First-principles data

DFT-r2SCAN gives MgAg$_2$GeTe$_4$ [I$\bar{4}$2m] an enthalpy of formation of -0.32 eV atom⁻¹. DFT (LDA) gives WIr [P4/nmm] an enthalpy of formation of -0.13 eV atom⁻¹. DFT (LDA) gives V4WC4 [I4/m] (remark: doubtful: it includes the strain energy of another functional's geometry) an enthalpy of formation of -0.48 eV atom⁻¹. r²SCAN+rVV10 predicts that RuNiGaAl [Pmmm] has an enthalpy of formation of -0.60 eV atom⁻¹. PET-MAD-S 1.6 (machine-learned potential) gives Sc2TiZn [P4/mmm] an enthalpy of formation of -0.13 eV atom⁻¹. MS-PBEl predicts that SrAuP [P-6m2] has an enthalpy of formation of -0.93 eV atom⁻¹. DFT-r2SCAN predicts that ordered Hf$_{0.75}$Ti$_{0.25}$Se$_2$ [P1] has an enthalpy of formation of -1.31 eV atom⁻¹. MS1 predicts that NbMoSi$_4$C$_6$ [Pmm2] has an enthalpy of formation of 0.09 eV atom⁻¹. DFT-PBEsol predicts that HfTiNi$_3$W [R3m] has an enthalpy of formation of -0.24 eV atom⁻¹. DFT-HSE06 gives Ta3Ru [Cmcm] an enthalpy of formation of -0.34 eV atom⁻¹. DFT-r2SCAN predicts that Fe$_6$Sn$_3$Si$_2$Ge [Immm] has an enthalpy of formation of 0.44 eV atom⁻¹. vdW-DF2 gives SnB2O3Br2 [P31m] an enthalpy of formation of -1.56 eV atom⁻¹. DFT (LDA) predicts that PSe$_2$S$_3$F [P1] (remark: doubtful: it relaxed to a cell whose proportions differ from the given one's by over 8%) has an enthalpy of formation of -0.41 eV atom⁻¹. DFT-r2SCAN predicts that ZnAlAsS [R3m] has an enthalpy of formation of -0.81 eV atom⁻¹. RPA@r²SCAN predicts that ordered Ta$_{0.5}$Nb$_{0.5}$Mo [F$\bar{4}$3m] has an enthalpy of formation of -0.08 eV atom⁻¹. r²SCAN+SOC predicts that ordered Mg$_{0.5}$Zn$_{0.5}$Pd [Cmmm] has an enthalpy of formation of -0.65 eV atom⁻¹.